{"compound": "Al7Ni5Pt2", "space_group": "P2/m", "method": "PBEsol+DMFT", "largest lasting magnetic moment of any d shell in the paramagnetic regime [μ_B]": 0.044, "largest unscreened (instantaneous) d-shell local moment [μ_B]": 0.931, "quasiparticle mass renormalisation": 1.117}
{"compound": "Co2Rb2RhS4", "space_group": "Fmmm", "method": "r²SCAN", "a-axis lattice constant [Å]": 5.755, "cell parameter along the b axis [Å]": 10.12, "lattice parameter c [Å]": 14.04, "calculated density [g cm⁻³]": 4.225, "nearest-neighbor distance averaged over all atoms [Å]": 2.483, "shortest interatomic distance [Å]": 2.212}
{"compound": "ordered Sc0.625Al0.375N", "space_group": "P4mm", "method": "GGA-PBEsol", "heat of formation [eV atom⁻¹]": -1.70}
{"compound": "HHgOF", "space_group": "P212121", "method": "HSE06+D3(BJ)", "calculated largest energy gap near the Fermi level [eV]": 2.772, "calculated electronic gap between occupied and empty levels [eV]": 2.772}
{"compound": "Cu2InPd2Sn(100) surface", "space_group": "I4mm", "system": "thickness t = 7.5 Å", "method": "BEEF-vdW", "workfunction [eV]": 4.67}
{"compound": "SrGe2", "space_group": "Pnma", "method": "GGA-PBEsol", "heat of formation [eV atom⁻¹]": -0.52}
{"compound": "LiPd2", "space_group": "Fd-3m", "system": "neutral Pd-on-Li antisite, 24-atom cell", "method": "LAK", "DOS within ~0.4 eV of EF [states/eV per atom]": 0.551}
{"compound": "HfNiSi2", "space_group": "P4/nmm", "system": "Pt at the Ni position (Pt_Ni), 1 out of 8", "method": "DFT-LDA", "remark": "doubtful: it includes the strain energy of another functional's geometry", "substitutional energy [eV]": 0.05}
{"compound": "HfO4Zn2", "space_group": "Pbam", "method": "GGA-PBEsol", "effective mass of electrons [m₀]": 0.30}
{"compound": "Cd3Mg3S2Se4", "space_group": "P3m1", "system": "Br at the S position (Br_S) (next to 4 Mg), 1 out of 8", "method": "r²SCAN", "calculated largest energy gap near the Fermi level [eV]": 1.442, "calculated electronic gap between occupied and empty levels [eV]": 0.000}
{"compound": "CGaTi2", "space_group": "R3m", "system": "Al at the Ga position (Al_Ga), 14.3% Al substitution", "method": "r²SCAN", "DOS within ~0.4 eV of EF [states/eV per atom]": 0.378}
{"compound": "Al2As3Ga", "space_group": "Pm", "system": "neutral vacant As site (Va_As) (site 1 of 6), 24 atoms/cell", "method": "GGA-PBEsol", "calculated electronic gap between occupied and empty levels [eV]": 0.000}
{"compound": "Sc4TiN5", "space_group": "I4/mmm", "method": "PET-OMAD-S (machine-learned potential)", "bulk modulus [GPa]": 213}
{"compound": "AuLa2", "space_group": "Pnma", "system": "Ag at the Au position (Ag_Au), 1 out of 8", "method": "r²SCAN", "substitutional energy [eV]": 1.37}
{"compound": "strontium hexafluorotitanate (SrTiF6)", "space_group": "R-3m", "method": "GGA-PBEsol", "effective mass of electrons [m₀]": 4.43}
{"compound": "C2CrSc2", "space_group": "C2/m", "system": "Lu at the Sc position (Lu_Sc) (4-fold site), 1 out of 12", "method": "r²SCAN", "DOS within ~0.4 eV of EF [states/eV per atom]": 0.553}
{"compound": "Ru5Si", "space_group": "P2/m", "method": "LAK", "DOS within ~0.4 eV of EF [states/eV per atom]": 0.995}
{"compound": "GeMn3Nb2", "space_group": "R-3m", "method": "DFT-LDA", "DOS within ~0.4 eV of EF [states/eV per atom]": 1.144, "spin polarisation in the vicinity of the Fermi level [%]": 38.24, "highest spin moment of any atom [μ_B]": 0.919}
{"compound": "hexagonal cesium cadmium bromide", "system": "neutral vacant Cd site (Va_Cd), 30 atoms/cell", "method": "r2SCAN+D3(BJ)", "net μ_spin per cell [μ_B]": 1.997, "highest spin moment of any atom [μ_B]": 0.164}
{"compound": "MnPt3Cu", "space_group": "Cmcm", "system": "(110) surface, 7.6 Å film", "method": "HSE12s", "remark": "not the ground state", "workfunction [eV]": 4.78}
{"compound": "GeO8Zr3", "space_group": "I-42m", "system": "Cd at the Ge position (Cd_Ge), 1 out of 4", "method": "r²SCAN", "net μ_spin per cell [μ_B]": 2, "highest spin moment of any atom [μ_B]": 0.261}
{"compound": "AsB5P2Sb2(100) surface", "space_group": "C2", "system": "thickness t = 11.5 Å", "method": "SCAN", "calculated band gap Eg [eV]": 0.42}
{"compound": "KNa2VO4", "space_group": "I-42m", "system": "(100) surface, 11.5 Å film", "method": "r2SCAN+rVV10", "surface energy γ [J m⁻²]": 0.66}
{"compound": "Au4Ti", "space_group": "C2/m", "system": "Cd at the Au position (Cd_Au), 1 out of 24", "method": "HSE", "substitutional energy [eV]": 0.52}